According to CCSD(T)//ωB97X-D3(BJ), the gas-phase ion-pair formation e⁻ + Al(OEt)2 → Al(OEt)⁺ + OEt⁻ + e⁻ (remark: not checked against measurements) has a thermochemical threshold at 0 K of 9.73 eV. According to CCSD(T)//ωB97X-D3(BJ), the gas-phase ion-pair formation e⁻ + WF2Cl2 → WF2Cl⁺ + Cl⁻ + e⁻ (remark: not checked against measurements; a ground state's spin is unsure) has a thermochemical threshold at 0 K of 8.51 eV.